At the transition-state theory on rev-vdW-DF2//r2SCAN+rVV10 level, the reaction [C5H7O2]* + Hf(NMe2)4 → NMe2* + [C5H7O2]Hf(NMe2)3* (Hf(NMe2)4 = tetrakis(dimethylamido)hafnium) at a full inhibitor layer of acetylacetone (enol) (bound by Hacac → C5H7O2* + ½ H2; 3.3 per nm²) on bare Mo(110) (1.54 nm² cell, gas at 10 Pa) (remark: not checked against measurements; a higher saddle may lie on the way; an unconfirmed saddle; the product can fall back, so it assumes a further step that takes 1 s; with estimated vibrations) shows a lg(r_net / s⁻¹) per site, competing pathways excluded, T = 150 °C of -34.7, a lg(r_net / s⁻¹) per site, competing pathways excluded, T = 250 °C of -31.1 and a lg(r_net / s⁻¹) per site, competing pathways excluded, T = 350 °C of -29.1.
According to transition-state theory on ωB97M-V//r2SCAN+rVV10, the reaction SiMe2(C2H4CF3)(NMe2) → SiMe2(C2H4CF3)* + NMe2* (SiMe2(C2H4CF3)(NMe2) = (dimethylamino)dimethyl(3,3,3-trifluoropropyl)silane) on non-crystalline Al2O3 with 7.2 surface OH groups per square nanometer (1.11 nm² cell, gas at 10 Pa) (remark: r2SCAN+rVV10 missed its lab check on sticking probabilities; crowded by its periodic images; one patch of a glass that a learned potential made; other bonds change too; the product can fall back, so it assumes a further step that takes 1 s; the slab has a lower form; with estimated vibrations) has a lg(r_net / s⁻¹) per site, competing pathways excluded, T = 150 °C of -19.2, a lg(r_net / s⁻¹) per site, competing pathways excluded, T = 250 °C of -18.6, a lg(r_net / s⁻¹) per site, competing pathways excluded, T = 350 °C of -18.6 and a lg(r_net / s⁻¹) per site, competing pathways excluded, T = 450 °C of -18.6.
At the transition-state theory on optB88-vdW//r2SCAN+rVV10 level, the reaction HfCpCl3 → HfCl3* + C5H5* (HfCpCl3 = trichloro(cyclopentadienyl)hafnium) at a full inhibitor layer of aniline (bound by aniline → C6H6N* + ½ H2; 5.4 per nm²) on clean Cu(111) surface (1.48 nm² cell, gas at 10 Pa) (remark: not checked against measurements; a surface atom is drawn up, over an unknown barrier; from a constrained structure, not a true saddle; the final products' energy is unknown; with estimated vibrations) shows a lg(r_net / s⁻¹) per site, competing pathways excluded, T = 150 °C of -32.6, a lg(r_net / s⁻¹) per site, competing pathways excluded, T = 250 °C of -26.6 and a lg(r_net / s⁻¹) per site, competing pathways excluded, T = 350 °C of -22.5.
At the transition-state theory on optB88-vdW//r2SCAN+rVV10 level, the reaction [C6H13S]* + MoCl5 → Cl* + [C6H13S]MoCl4 at a full inhibitor layer of hexanethiol (bound by HexSH → C6H13S* + ½ H2; 5.6 per nm²) on bare TiN(100) (1.78 nm² cell, gas at 10 Pa) (remark: not checked against measurements; a higher saddle may lie on the way; from a constrained structure, not a true saddle; the adsorbed precursor is ionized, so this holds only at about one per cell; with estimated vibrations) shows a lg(r_net / s⁻¹) per site, competing pathways excluded, T = 250 °C of -20.6, a lg(r_net / s⁻¹) per site, competing pathways excluded, T = 400 °C of -16.4 and a lg(r_net / s⁻¹) per site, competing pathways excluded, T = 550 °C of -13.7.
At the transition-state theory on r2SCAN+rVV10 level, the reaction Ru(tmm)(CO)3 → Ru(tmm)(CO)2* + CO (Ru(tmm)(CO)3 = tricarbonyl(trimethylenemethane)ruthenium) at a full inhibitor layer of aniline (bound by aniline → C6H6N* + H*; 1.4 per nm²) on dehydrated a-SiO2 (1.4 free OH nm⁻², strained and exposed Si) (1.45 nm² cell, gas at 10 Pa) (remark: not checked against measurements; an unconfirmed saddle; one patch of a glass that a learned potential made; the slab has a lower form; with estimated vibrations) shows a lg(r_net / s⁻¹) per site, competing pathways excluded, T = 150 °C of -15.1, a lg(r_net / s⁻¹) per site, competing pathways excluded, T = 250 °C of -12.4 and a lg(r_net / s⁻¹) per site, competing pathways excluded, T = 350 °C of -10.6.
At the transition-state theory on r2SCAN+rVV10 level, the reaction [C2H3O2]* + Hf(OiPr)4 → OiPr* + [C2H3O2]Hf(OiPr)3* (Hf(OiPr)4 = tetraisopropoxohafnium) at a full inhibitor layer of acetic acid (bound by AcOH → C2H3O2* + ½ H2; 7.4 per nm²) on clean W(110) surface (1.48 nm² cell, gas at 10 Pa) (remark: not checked against measurements; from a constrained structure, not a true saddle; the final products' energy is unknown; with estimated vibrations) shows a lg(r_net / s⁻¹) per site, competing pathways excluded, T = 150 °C of -80.6, a lg(r_net / s⁻¹) per site, competing pathways excluded, T = 250 °C of -66.3 and a lg(r_net / s⁻¹) per site, competing pathways excluded, T = 350 °C of -56.6.
At the transition-state theory on rev-vdW-DF2//r2SCAN+rVV10 level, the reaction MoO2Cl2 → MoO2Cl2* (between the inhibitors) at a full inhibitor layer of ethanol (bound by EtOH → C2H5O* + ½ H2; 5.7 per nm²), less one molecule per cell, on clean Ru(0001) surface (1.57 nm² cell, gas at 10 Pa) (remark: not checked against measurements; from a constrained structure, not a true saddle; the adsorbed precursor is ionized, so this holds only at about one per cell; the inhibitors move aside, over an unknown barrier; the product can fall back, so it assumes a further step that takes 1 s; the top may be a constrained point on the way into the layer; with estimated vibrations) shows a lg(r_net / s⁻¹) per site, competing pathways excluded, T = 250 °C of 3.4, a lg(r_net / s⁻¹) per site, competing pathways excluded, T = 400 °C of 0.2 and a lg(r_net / s⁻¹) per site, competing pathways excluded, T = 550 °C of -2.3.
At the transition-state theory on optB88-vdW//r2SCAN+rVV10 level, the reaction Ge-H* + PCl3 → Ge-Cl* + PHCl2 on dimerized Ge(100)-(2×1) surface saturated with one H atom per dimer atom (1.28 nm² cell, gas at 10 Pa) (remark: r2SCAN+rVV10 missed its lab check on sticking probabilities) shows a lg(r_net / s⁻¹) per site, competing pathways excluded, T = 150 °C of -6.7, a lg(r_net / s⁻¹) per site, competing pathways excluded, T = 250 °C of -5.3, a lg(r_net / s⁻¹) per site, competing pathways excluded, T = 350 °C of -4.3 and a lg(r_net / s⁻¹) per site, competing pathways excluded, T = 450 °C of -3.6.
According to transition-state theory on r2SCAN+rVV10, the reaction Ru(chd)(CO)3 → C9H7O3Ru* + H* (by C-H scission; Ru(chd)(CO)3 = tricarbonyl(1,3-cyclohexadiene)ruthenium) on clean TiSi2(001) with the C54 structure (1.57 nm² cell, gas at 10 Pa) (remark: this method missed its lab check on sticking probabilities; assumes that the H is carried off; includes a rearrangement of the surface; the adsorbed molecule has a nearly broken bond; the product is barely a minimum; the slab has a lower form; with estimated vibrations) has a lg(r_net / s⁻¹) per site, competing pathways excluded, T = 150 °C of 3.3, a lg(r_net / s⁻¹) per site, competing pathways excluded, T = 250 °C of 4.1, a lg(r_net / s⁻¹) per site, competing pathways excluded, T = 350 °C of 4.1 and a lg(r_net / s⁻¹) per site, competing pathways excluded, T = 450 °C of 4.1.
According to transition-state theory on rev-vdW-DF2//r2SCAN+rVV10, the reaction N-H* + Ru(dmpd)2 → N-Ru(dmpd)* + Hdmpd (Ru(dmpd)2 = bis(2,4-dimethylpentadienyl)ruthenium) on non-crystalline Si3N4 with 4.3 surface NH2 and 4.3 surface NH per square nanometer (1.16 nm² cell, gas at 10 Pa) (remark: this method missed its lab check on sticking probabilities; its edge-sharing tetrahedra may be unusually reactive; one patch of a glass that a learned potential made; the slab has a lower form) has a lg(r_net / s⁻¹) per site, competing pathways excluded, T = 150 °C of -8.8, a lg(r_net / s⁻¹) per site, competing pathways excluded, T = 250 °C of -6.1, a lg(r_net / s⁻¹) per site, competing pathways excluded, T = 350 °C of -5.1 and a lg(r_net / s⁻¹) per site, competing pathways excluded, T = 450 °C of -4.6.
At the transition-state theory on ωB97M-V//r2SCAN+rVV10 level, the reaction O-H* + Hf(NMe2)4 → O-Hf(NMe2)3* + HNMe2 (Hf(NMe2)4 = tetrakis(dimethylamido)hafnium) at a full inhibitor layer of pivalic acid (bound by tBuCOOH + OH* → C5H9O2* + H2O; 3.3 per nm²) on non-crystalline HfO2 with 6.7 surface OH groups per square nanometer (1.19 nm² cell, gas at 10 Pa) (remark: not checked against measurements; a surface atom is drawn up, over an unknown barrier; an unconfirmed saddle; one patch of a glass that a learned potential made; with estimated vibrations) shows a lg(r_net / s⁻¹) per site, competing pathways excluded, T = 150 °C of -29.0, a lg(r_net / s⁻¹) per site, competing pathways excluded, T = 250 °C of -24.5 and a lg(r_net / s⁻¹) per site, competing pathways excluded, T = 350 °C of -21.4.
At the transition-state theory on ωB97M-V//r2SCAN+rVV10 level, the reaction [C5H13O2Si]* + HfCl4 → Cl* + [C5H13O2Si]HfCl3* at a full inhibitor layer of trimethoxy(propyl)silane (bound by Si(nPr)(OMe)3 + H* → SiC5H13O2* + CH4O; 2.3 per nm²), less one molecule per cell, on hydroxylated monoclinic ZrO2(-111), with 4.5 bridging OH per nm² (1.33 nm² cell, gas at 10 Pa) (remark: not checked against measurements; other bonds change too; the product can fall back, so it assumes a further step that takes 1 s; with estimated vibrations) shows a lg(r_net / s⁻¹) per site, competing pathways excluded, T = 150 °C of -26.4, a lg(r_net / s⁻¹) per site, competing pathways excluded, T = 250 °C of -19.3 and a lg(r_net / s⁻¹) per site, competing pathways excluded, T = 350 °C of -16.0.
According to transition-state theory on r2SCAN+rVV10, the reaction MoOF4 → MoOF3* + F* (opening one of the surface's Si-Si bonds) on dimerized Si(100)-(2×1) surface saturated with one H atom per dimer atom (1.18 nm² cell, gas at 10 Pa) (remark: this method missed its lab check on sticking probabilities; a lower path may exist; a spin crossing wasn't calculated; a structure isn't fully relaxed; an electron probably moves on adsorption; the product can fall back, so it assumes a further step that takes 1 s; with estimated vibrations) has a lg(r_net / s⁻¹) per site, competing pathways excluded, T = 150 °C of -8.7, a lg(r_net / s⁻¹) per site, competing pathways excluded, T = 250 °C of -9.1, a lg(r_net / s⁻¹) per site, competing pathways excluded, T = 350 °C of -9.6 and a lg(r_net / s⁻¹) per site, competing pathways excluded, T = 450 °C of -10.1.
According to transition-state theory on optB88-vdW//r2SCAN+rVV10, the reaction Ru(tmm)(CO)3 → Ru(tmm)(CO)2* + CO* (Ru(tmm)(CO)3 = tricarbonyl(trimethylenemethane)ruthenium) at a full inhibitor layer of aniline (bound by aniline → C6H6N* + ½ H2; 2.0 per nm²) on clean Co(0001) surface (1.47 nm² cell, gas at 10 Pa) (remark: not checked against measurements; from a constrained structure, not a true saddle; the inhibitors move aside, over an unknown barrier; the top may be a constrained point on the way into the layer; with estimated vibrations) has a lg(r_net / s⁻¹) per site, competing pathways excluded, T = 150 °C of -3.9, a lg(r_net / s⁻¹) per site, competing pathways excluded, T = 250 °C of -3.5 and a lg(r_net / s⁻¹) per site, competing pathways excluded, T = 350 °C of -3.1.
According to transition-state theory on rev-vdW-DF2//r2SCAN+rVV10, the reaction RuCp2 → C10H9Ru* + H* (by C-H scission; RuCp2 = bis(cyclopentadienyl)ruthenium) on amorphous WO3, OH coverage 4.1 nm⁻² (native WOx model) (1.46 nm² cell, gas at 10 Pa) (remark: this method missed its lab check on sticking probabilities; one patch of a glass that a learned potential made; the product can fall back, so it assumes a further step that takes 1 s; with estimated vibrations) has a lg(r_net / s⁻¹) per site, competing pathways excluded, T = 150 °C of -17.2, a lg(r_net / s⁻¹) per site, competing pathways excluded, T = 250 °C of -16.4, a lg(r_net / s⁻¹) per site, competing pathways excluded, T = 350 °C of -15.8 and a lg(r_net / s⁻¹) per site, competing pathways excluded, T = 450 °C of -15.4.
At the transition-state theory on optB88-vdW//r2SCAN+rVV10 level, the reaction Ge-H* + BuSH → Ge-SBu* + H2 (BuSH = butanethiol) on Si0.5Ge0.5(100), with OH on each dimer's Si and H on its Ge, on alternate sides of the row (1.22 nm² cell, gas at 10 Pa) (remark: r2SCAN+rVV10 missed its lab check on sticking probabilities; one random arrangement of the alloy; with estimated vibrations) shows a lg(r_net / s⁻¹) per site, competing pathways excluded, T = 150 °C of -10.0, a lg(r_net / s⁻¹) per site, competing pathways excluded, T = 250 °C of -8.3, a lg(r_net / s⁻¹) per site, competing pathways excluded, T = 350 °C of -7.1 and a lg(r_net / s⁻¹) per site, competing pathways excluded, T = 450 °C of -6.2.